compound, symmetry, system, theory, remark, result
Zr2Ta2MoC5, Imm2, -, PBEsol, -, density of states within about 0.2 eV of the Fermi level 0.328 states/eV per atom; shear modulus (Hill average) 201.5 GPa; Young's modulus (Hill average) 494.1 GPa; Poisson's ratio (Hill average) 0.226; longitudinal speed of sound in a polycrystal 7.466 km/s; transverse speed of sound in a polycrystal 4.443 km/s
Hf2WIrO8, "Cmm2, no. 35", "(100)-oriented surface, 10.2 Å thick layer", LDA, -, density of states within about 0.2 eV of the Fermi level 0.408 states/eV per atom
WMo2Ge6, "Immm, no. 71", "(010)-oriented surface, 4.1 Å thick layer", r²SCAN, -, density of states within about 0.2 eV of the Fermi level 1.122 states/eV per atom
RuRhCo, "I4mm, no. 107", "(110)-oriented surface, 9.3 Å thick layer", HSE06, -, density of states within about 0.2 eV of the Fermi level 0.578 states/eV per atom; spin polarisation near the Fermi level -12.91 %; largest spin moment on one atom 2.239 μB
Hf3Fe2Cu, "P4/mmm, no. 123", -, r²SCAN, -, density of states within about 0.2 eV of the Fermi level 0.431 states/eV per atom
LaYCu2Si2, "P-3m1, no. 164", "(11-20)-oriented surface, 6.2 Å thick layer", r²SCAN+D3(BJ)-ATM, "doubtful: the cells may differ in a second way, such as a distortion that only some of them made, so their differences needn't come from the stated change", density of states within about 0.2 eV of the Fermi level 0.740 states/eV per atom
SrPd2ZnAl, "I-4m2, no. 119", -, PBEsol, -, density of states within about 0.2 eV of the Fermi level 0.429 states/eV per atom; shear modulus (Hill average) 22.20 GPa; Young's modulus (Hill average) 61.03 GPa; elastic constant C11 107.2 GPa; elastic constant C12 52.38 GPa; elastic constant C13 77.79 GPa
ScAlGe, P4/nmm, -, LDA, -, density of states within about 0.2 eV of the Fermi level 0.546 states/eV per atom
Zr2CuZn6, P-3m1, -, HSEsol+SOC, -, density of states within about 0.2 eV of the Fermi level 0.437 states/eV per atom
YScPd2Ga2, P-3m1, -, PBEsol, -, density of states within about 0.2 eV of the Fermi level 0.555 states/eV per atom
TiMn2Ga5, I4/mmm, -, r²SCAN, -, density of states within about 0.2 eV of the Fermi level 0.327 states/eV per atom; spin polarisation near the Fermi level -22.72 %; shear modulus (Hill average) 72.79 GPa; Young's modulus (Hill average) 174.7 GPa; elastic constant C11 194.4 GPa; elastic constant C12 45.12 GPa
Sr3Pd2Ge4, "C2/m, no. 12", "(001)-oriented surface, 17.5 Å thick layer", PBEsol, -, density of states within about 0.2 eV of the Fermi level 0.446 states/eV per atom
ScRu2CoGa4, R-3m, -, HSE06, -, density of states within about 0.2 eV of the Fermi level 0.234 states/eV per atom
SrIrCuZn, "R3m, no. 160", "(11-20)-oriented surface, 10.7 Å thick layer", optB88-vdW, -, density of states within about 0.2 eV of the Fermi level 0.446 states/eV per atom
WRh2, "I4_1/amd, no. 141", "(001)-oriented surface, 5.7 Å thick layer", r²SCAN, -, density of states within about 0.2 eV of the Fermi level 0.961 states/eV per atom
Y3PdIn2Al3, "P-62m, no. 189", -, r²SCAN+SOC, -, density of states within about 0.2 eV of the Fermi level 0.287 states/eV per atom
KPrTe4, "P4/nbm, no. 125", "(100)-oriented surface, 10.2 Å thick layer", GAM, -, density of states within about 0.2 eV of the Fermi level 1.488 states/eV per atom; largest spin moment on one atom 2.304 μB
Cu4As, I4/m, "(100) surface, 8.7 Å film", PBEsol, -, density of states within about 0.2 eV of the Fermi level 0.353 states/eV per atom
MnP-type ZrTe, Pnma, -, r²SCAN, -, density of states within about 0.2 eV of the Fermi level 0.390 states/eV per atom
BaRuIrGe2, "I-4m2, no. 119", -, BLYP, -, density of states within about 0.2 eV of the Fermi level 0.408 states/eV per atom
Ir2CoZn, R3m, -, r²SCAN, -, density of states within about 0.2 eV of the Fermi level 0.682 states/eV per atom; mean Fermi velocity 4.327 10⁵ m/s; spin polarisation near the Fermi level -42.68 %; largest spin moment on one atom 2.100 μB
Ni2AgAl3, P4/mmm, -, LDA, -, density of states within about 0.2 eV of the Fermi level 0.311 states/eV per atom
SrHfPt, "P4/nmm, no. 129", "(100)-oriented surface, 4.7 Å thick layer", r²SCAN, -, density of states within about 0.2 eV of the Fermi level 0.721 states/eV per atom
Mg3Sc4Ru, "P4/mmm, no. 123", "(110)-oriented surface, 9.1 Å thick layer", BEEF-vdW, -, density of states within about 0.2 eV of the Fermi level 1.183 states/eV per atom